Computed values

rocksalt europium monoxide; optB86b-vdW; total magnetic moment per atom: 3.46 μB/atom [lab value: saturation moment per atom = 3.4 μB (ground state)]
AuCu3-type TmPt<sub>3</sub>; r2SCAN0 (remark: 4f moments left out); total magnetic moment per atom: 0.00 μB/atom
C15 NbCr<sub>2</sub> (Fd-3m, no. 227); vdW-DF-cx; total magnetic moment per atom: 0.00 μB/atom
anti-NiAs-type chromium monohydride; LAK (remark: in its own antiferromagnetic order); total magnetic moment per atom: 0.00 μB/atom
C15 ZrV<sub>2</sub>; revPBE+D3; total magnetic moment per atom: 0.00 μB/atom
bismuth iron molybdate (C2/c, no. 15); PBEsol (remark: in its own antiferromagnetic order); total magnetic moment per atom: 0.00 μB/atom
Sr<sub>2</sub>(VO)<sub>3</sub>(SeO<sub>3</sub>)<sub>5</sub> (Pnma, no. 62); PBEsol (remark: in its own antiferromagnetic order); total magnetic moment per atom: 0.00 μB/atom
B2 iron monoaluminide; r2SCAN+D4 (remark: in its own antiferromagnetic order); total magnetic moment per atom: 0.00 μB/atom